DFT results

Ag2V3 in #139, Ti on the vanadium site (8-fold site), 1 in every 15 substituted / MS-PBEl / near-Fermi-level density of states (DOS, window half-width ≈ 0.4 eV) 0.818 states/eV per atom
Au2GaMn in #225 / DFT-PBEsol / near-Fermi-level density of states (DOS, window half-width ≈ 0.2 eV) 0.404 states/eV per atom / mean carrier speed at the Fermi energy 7.846 10⁵ m/s / spin polarization near EF -20.88 % / elastic constant C11 128.5 GPa / elastic constant C12 134.3 GPa / elastic constant C44 45.26 GPa
BaFSbSe2 in #14, nanosheet, 1 monolayer / r2SCAN+D3(BJ) / ionisation energy 5.82 eV
Mg3FeAl9Si5 in P31m, Bi substituting for Si (site 2 of 2), 1 in 15 / DFT-r2SCAN / a-axis length 6.633 Å / cell length c 7.893 Å / avg. dopant–NN distance (9 neighbors) 2.936 Å / ΔV_atom/V_atom 2.071 %
Nb5Se4 in I4/m, Pb substituting for Nb (7-fold site), 1 in 15 / SG4 / energy of substitution 3.38 eV
C2CrMo3N2 in #156 / DFT-PBEsol / bulk modulus B 373 GPa
AsCdCs2H (010) surface in #11, slab thickness = 6.7 Å / DFT-HSE06 / specific surface energy 0.29 J m⁻²
AsCoP in #14 / DFT-HSE06 (remark: doubtful: two programs disagree under PBEsol) / real part of the complex refractive index at 589 nm 4.714 / extinction coefficient at 589 nm 1.125